Calculated properties

Crystal, Case, Functional, "Mean Cu-Cu anchoring bond length, pre-kick [Å]", Bond length d_Cu–H to the substrate before the impulse [Å], Mean d_H-Cu to the surface prior to the kick [Å], Cu–H distance inside the group before the recoil kick [Å], Group Bader charge q_Bader before recoil [e], Atoms-in-molecules (AIM) charge on the kicked Cu before the impulse [e]
"initially bare Cu(111), then modified (added H: 9.1 per nm²)", "recoil ejection of CuH from the surface, kick along the outward normal to the group CuH as a whole with ligands that it shared with its neighbours, which has 9 Cu-Cu, 1 Cu-H and 2 H-Cu bonds to the surface and whose Cu lies 0.93 Å below the highest atom, 0.66 nm² cell at 0 K", DFT-r2SCAN, 2.54, 1.74, 1.72, 1.73, -0.09, 0.17